Ta5NbC6 (space group C2/m), (100) surface, 9.4 Å film
functional: r2SCAN
remark: doubtful: it includes the strain energy of another functional's geometry
specific surface energy: 3.40 J m⁻²